| compound | symmetry | system | functional | remark | result |
|---|---|---|---|---|---|
| cubic Nb₃Al | Pm3̄n | free-standing [111] nanowire (d = 0.45 nm), 8 atoms per repeat, as Al2Nb6, 300 K, current along the wire | PBEsol on rescaled r²SCAN geometries | not checked against measurements; partly reconstructed from the ideal cut; functionals differ widely on its moments | ballistic conductance 1.00 G₀; ballistic conductance per cross-sectional area 0.504 ×10¹⁵ S/m²; ratio to the bulk's ballistic conductance per area 0.502; ratio to the bulk's conductivity (at the same constant relaxation time) 0.518; share of the ballistic conductance in the majority spin channel 50 % |
| amorphous In-Zn mixed oxide with a molar In-to-Zn ratio of 5:1 | - | Zn atom (neighbours O at 1.90, 1.97, 2.10 and 2.16 Å; nearest metal Zn at 2.74 Å; 2.33 Å from the defect) at an O vacancy (charge +2; the missing O was bonded to 2 In and 1 Zn; nearest metals Zn at 2.3 Å, In at 2.5 Å, In at 2.9 Å, Zn at 3.2 Å and In at 3.2 Å) | r2SCAN | not checked against measurements; a learned potential made the glass; without the cell's charged background, about 0.2 eV higher per unit of positive charge; with the core hole its sign may differ | initial-state Zn 1s binding-energy shift (relative to its element's mean in the defect-free film) 0.91 eV; initial-state Zn 1s binding-energy shift (relative to the same atom without the defect) 1.07 eV |
| Zr–O bond cleavage in Zr(OH)₃-OZr(OH)₃ (ZrO₂ cluster model) by two HF molecules in aqueous solution | - | 3 further explicit waters, etchant at 1 mol/L, its parts already together, a path on which the metal first binds the new group | ωB97M-V/C-PCM//B3LYP-D4 | this method missed its lab check; the metal has fewer neighbors than in many solids, so may react far more easily than its film; the metal may hold too few waters; ωB97M-V's barriers on metals are below measured ones; forms with a further bridge, which can be much lower, were left out | log10 of the Eyring rate per bond in s⁻¹ (25 °C, 1 mol/L of preassociated etchant) 1.1 |
| W2C | P-31m | Bi on C's site, the lowest of the inequivalent sites | r2SCAN | not checked against measurements | solution energy (against bulk Bi and diamond) 9.38 eV |